Compound & Symmetry & System & Method & Remark & Fermi contact hyperfine parameter a of ¹¹⁵In [MHz] & Anisotropic ¹¹⁵In hyperfine interaction constant b (A∥ = a + 2b) [MHz] \\
\hline
bixbyite In2O3 & Ia-3 & Ir on In's site, charge +3, spin 3/2, on the In site with 6 O at a mean 2.18 Å, about S6 symmetry, nucleus: In with 6 O at 2.09 to 2.38 Å, 3.4 Å from the atom with the most spin, mean of 6 alike & PBEsol on HSE06 geometries & the isotropic part lacks core polarization & 25.4 & 2.99 \\